Calculated properties

TlNaAg2Se2 [#164]
functional: PET-MAD-S 1.6 (machine-learned potential)
bulk modulus: 35 GPa

SrO3 [#41]
functional: DFT-PBEsol
bulk modulus: 64 GPa

ordered Sr2Ge0.5Sn0.5 [#166]
functional: DFT (LDA)
bulk modulus: 31 GPa

Al3P2As [I-4m2]
functional: PET-OMat-S (machine-learned potential)
bulk modulus: 77 GPa

MgHg2ZnO4 [#8]
functional: MACE-MPA-0 (machine-learned potential)
bulk modulus: 98 GPa

SrAgAuAl3 [#194]
functional: PET-OMAD-S (machine-learned potential)
bulk modulus: 78 GPa

AuNi2Sn [P4/mmm]
functional: DFT-PBEsol
bulk modulus: 173 GPa

Zr2CO [#99]
functional: DFT-PBEsol
bulk modulus: 225 GPa